CuPt3O4 (Pm-3n) by DFT (r2SCAN) => crystallographic density Dx 12.82 g cm⁻³, formation energy ΔEcp relative to the most competing phases 146 meV atom⁻¹, energy of cohesion 4.48 eV atom⁻¹, electronic density of states at the Fermi level N(EF) 0.44 per eV per atom
Tl₂GaCl₉ (C222₁, no. 20) by DFT (r2SCAN) => V/N 31.7 A^3/atom
TiBeGe (P63/mmc), (10-12) surface by DFT (r2SCAN) => electron work function 4.56 eV
CuNbMo2Se6 (P2/m) by r²SCAN+rVV10 => elastic shear modulus 39 GPa, elastic modulus 99 GPa
WRe2Rh3 (P2/c) by DFT (r2SCAN) => majority-minus-minority spin polarisation of the current 0.00 %, minimum plasma frequency over all directions 4.74 eV, maximum plasma frequency over all directions 5.83 eV, ρ × λ 10.2 10⁻¹⁶ Ω m², ρλ along the best axis 8.8 10⁻¹⁶ Ω m², ρ × λ (worst-case axis) 13.5 10⁻¹⁶ Ω m²
Gd₂AlO₃N (I4mm, no. 107) by DFT (r2SCAN) => compression modulus 196 GPa
Al₃TeS₂ (Cm, no. 8) by DFT (r2SCAN) => V/N 26.2 A^3/atom
CuPt₂O₆ (Pnnm, no. 58) by DFT (r2SCAN) => ΔEf -0.57 eV atom⁻¹
V3SbTe2 (Cmcm) by r²SCAN+D4 => V/N 21.9 A^3/atom
PtSi15O32 (C2/m) by r²SCAN0 => crystallographic density Dx 4.96 g cm⁻³, formation energy ΔEcp relative to the most competing phases 217 meV atom⁻¹
Bi₂HgO₂S₂ (P-4m2, no. 115), neutral Va_Bi, bismuth chemical potential at its upper limit by DFT (r2SCAN) => E_f 4.20 eV
α-B2O3 (P3121), (01-11) surface by DFT (r2SCAN) => surface energy γ 0.38 J m-2; vs expt.: B2O3 (phase not stated): mean surface energy 0.096 J/m² (solid)